## Cs3Bi2I3Cl6 (P-3m1)
r2SCAN+rVV10 results
formation energy: -1.50 eV atom⁻¹

## CsFeCr$_{2}$O$_{8}$ (cesium iron chromium oxide) (No. 12)
r2SCAN+U results
formation energy: -1.82 eV atom⁻¹

## Y3CF3 (R-3)
r²SCAN results
formation energy: -2.70 eV atom⁻¹

## Tl$_{2}$BaUCl$_{8}$ (thallium barium uranium chloride) (No. 47)
r2SCAN+rVV10 results
formation energy: -2.05 eV atom⁻¹

## Zn4InAs3 (R-3m)
r²SCAN results
formation energy: -0.14 eV atom⁻¹

## La$_{3}$Fe$_{2}$Cu$_{2}$Si$_{4}$ (lanthanum iron copper silicide) (No. 71)
r²SCAN results
formation energy: -0.58 eV atom⁻¹

## Rb3PaU2As6 (C2/m)
r2SCAN+rVV10 results
formation energy: -0.87 eV atom⁻¹

## Zr$_{3}$RhPt$_{2}$Zn$_{2}$Al (No. 38)
r²SCAN results
formation energy: -0.91 eV atom⁻¹